Simulation summary

According to DFT (LDA), Fe3CoPdNi (P3m1) has a calculated Eg of 0.00 eV.
At the DFT (r2SCAN) level, Zr3Ru2Pt (P4/mmm) (biaxially strained by +2% in the (001) plane) shows a length of lattice vector a of 3.314 Å, a cell parameter along the c axis of 9.827 Å, a crystallographic density Dx of 10.32 g/cm^3, a nearest-neighbor distance averaged over all atoms of 2.849 Å, a distance from platinum to the closest atom in its first coordination shell of 2.886 Å and a longest Pt bond length in the first coordination shell of 3.314 Å.
At the LDA (VWN) level, LiZrCoSi (F-43m) (lattice parameters set to LiZrIrSi values) shows a net spin moment of 0.00 Bohr magnetons per atom.
According to DFT (PBEsol), Ti4Zr4CN (C2/m) has a calculated Eg of 0.00 eV.
At the DFT (r2SCAN) level, BaCu3InS4 (Ama2) shows a length of lattice vector a of 10.56 Å, a b lattice parameter of 10.76 Å, a cell parameter along the c axis of 6.681 Å, a crystallographic density Dx of 4.997 g/cm^3 and a nearest-neighbor distance averaged over all atoms of 2.408 Å.
According to DFT (LDA), Ag5Cu3 (I4mm) (-3% [100] uniaxial strain) has an electronic density of states near the Fermi level (within about 0.2 eV) of 0.261 states/eV per atom.
At the hybrid DFT (HSE06) level, Ba2MnZn2As2O2 (I4/mmm) (FM ordering) shows a largest local magnetic moment (spin contribution) of 4.471 μ_B.
According to SevenNet-0 (machine-learned potential), In6AlAs2Sb5 (Cm) has an average volume per atom of 33.4 Å3/atom.
At the PET-MAD-S 1.6 (machine-learned potential) level, Y3RuPb3Ge2 (P-62m) shows a C44 of 32.96 GPa, a ν_VRH of 0.344, a speed of sound (longitudinal, polycrystalline) of 3.550 km s⁻¹, a vt (polycrystal) of 1.731 km s⁻¹ and a Debye characteristic temperature from elastic data of 201.7 K.
At the SevenNet-l3i5 (machine-learned potential) level, ScTe2 (Immm) (+1% [010] uniaxial strain) shows an average volume per atom of 28.2 Å3/atom.
According to DFT (r2SCAN), CoPt4Fe3 (I4/mmm) (remark: not the ground state; doubtful: the cells may be in different spin or electronic states, so their differences needn't come from the stated change) has a net spin moment of 1.36 Bohr magnetons per atom.
According to DFT (PBEsol), Ga2AlPAs2 (Imm2) (-1% biaxial strain in the (010) plane) has an average volume per atom of 21.6 Å3/atom.
According to DFT (PBEsol), EuAg2Ga2 (I4/mmm) has a net spin moment of 1.39 Bohr magnetons per atom.
At the AFQMC level, AlSbSSe3 (P1) shows a cohesion energy of 3.340 eV atom⁻¹.
According to DFT (LDA), Sr2Cu2CoO2Se2 (I4/mmm) has an electronic density of states near the Fermi level (within about 0.2 eV) of 0.522 states/eV per atom, a spin polarization near the Fermi level of -76.54 % and a largest local magnetic moment (spin contribution) of 1.800 μ_B.
According to rev-vdW-DF2+SOC, MgZrIrIn (F-43m) has a hole effective mass mh* harmonically averaged over directions of 0.766 m0.